Computed values

We ran DFT (PBEsol) on the thallium gallium aluminum phosphide TlGa₃AlP₅ [R3m, No. 160] and found that its formation energy is -0.28 eV per atom.
When SiGeO4 [I41md] is calculated with DFT (PBEsol), the formation energy is -2.24 eV per atom.
When InAlPAs [Pmn21] is calculated with PET-OMat-S (machine-learned potential), the formation energy is -0.37 eV per atom.
We ran DFT (PBEsol) on TaVCo₄ intermetallic [F-43m, No. 216] and found that its formation energy is -0.17 eV per atom.
We ran DFT (PBEsol) on the lutetium zirconium phosphide Lu₃ZrP₄ [Pm-3m, No. 221] and found that its formation energy is -1.58 eV per atom.
We ran DFT (PBE) on Pb2TiSnO6 [Pmm2] (remark: doubtful: it includes the strain energy of another functional's geometry) and found that its formation energy is -1.75 eV per atom.
We ran PET-OMAD-S (machine-learned potential) on the scandium yttrium aluminum nitride Sc₂Y₂Al₃N₇ [Cm, No. 8] and found that its formation energy is -1.51 eV per atom.
We ran LAK on Ge₃Ni₂Pt₂Si [Pm, No. 6] (remark: doubtful: it includes the strain energy of another functional's geometry) and found that its formation energy is -0.32 eV per atom.
When PtNiGeSi [Pm] is calculated with r2SCAN meta-GGA (remark: doubtful: it includes the strain energy of another functional's geometry), the formation energy is -0.46 eV per atom.
We ran DFT (PBEsol) on Pb₃Se₂SnTe₂ [Pmmm, No. 47] and found that its formation energy is -0.39 eV per atom.
We ran SevenNet-l3i5 (machine-learned potential) on Ge₂NiPt₃Si₂ [Pm, No. 6] and found that its formation energy is -0.55 eV per atom.
When the barium lead zirconium oxide BaPbZr₂O₆ [Pmm2, No. 25] is calculated with MS2 (remark: doubtful: it includes the strain energy of another functional's geometry), the formation energy is -3.06 eV per atom.